| crystal | space group | theory | calculated bandgap energy [eV] |
|---|---|---|---|
| CsRbMgMnF6 | Pmmm | RS-DDH | 7.7 |